At the PBEsol level, tetragonal Zn2OS in I-42d (-3.6% biaxial strain in the (100) plane) shows a strain-induced change in total energy of 13.87 meV atom⁻¹ and a direction-averaged in-plane stress σip (positive for tension) of -3.894 GPa. At the HSE06 level, monoclinic ScAgSSe in Cm shows a theoretical direct gap Eg,dir of 2.494 eV. At the PET-OMAD-S (machine-learned potential) level, tetragonal Ti2IrRhSb2 in P-4m2 shows an atomic volume of 19 Å³/atom. At the r2SCAN+rVV10 level, orthorhombic FeBr4 in Cmmm (remark: doubtful: it relaxed to a cell whose proportions differ from the given one's by over 8%) shows a highest phonon frequency at q = 0 for the cell used in the calculation of 229.4 cm-1 and a largest local spin magnetic moment μ_spin of 3.649 Bohr magnetons. According to HSEsol, orthorhombic PbGe5 in Imm2 has an atomic volume of 25 Å³/atom. According to optB88-vdW, orthorhombic YSeI in Pmmn (remark: without LO-TO splitting) has a highest-frequency Γ mode without LO–TO splitting of 197 cm-1. According to MS0, cubic Ba3AsBr3 in Pm-3m has a harmonic average of the effective mass of holes over crystal directions of 0.400 mₑ. At the TASK level, InAlSeS in P3m1 shows a theoretical VBM–CBM gap of 2.4 eV. At the LDA level, monoclinic In2SSeTe in P21/m shows a density of states N(E) averaged over approximately EF ± 0.2 eV of 0.090 states/eV per atom. Measurements on unstrained Li2MnSnSe4 (orthorhombic) find a band gap of 2.03 eV. According to HSE06, Li2MnSnSe4 in I-4 (-1.5% biaxial strain in the (001) plane) has a theoretical VBM–CBM gap of 2.6 eV. At the r2SCAN level, tetragonal IrCuZn4 in P4/mmm shows an atomic volume of 16 Å³/atom. According to PET-OMAD-S (machine-learned potential), cubic VWTaRu in F-43m has a ΔHf of -0.1 eV per atom. At the r2SCAN level, cubic CaFeO3 in Pm-3m (on the lattice of BaFeO3) (remark: without LO-TO splitting) shows a highest-frequency Γ mode without LO–TO splitting of 452 cm-1. According to PET-OMat-S (machine-learned potential), SbNO in Cc (+1% biaxial strain in the (001) plane) has an atomic volume of 21 Å³/atom. According to SevenNet-0 (machine-learned potential), rhombohedral Mg2AuCu3 in R-3m has a bulk modulus of 100 GPa. According to r2SCAN+D3(BJ), tetragonal ordered Ge0.5Si0.5C in P-4m2 (+2.4% biaxial strain in the (001) plane) has a strain-induced change in total energy of 15.94 meV atom⁻¹ and a direction-averaged in-plane stress σip (positive for tension) of 9.391 GPa.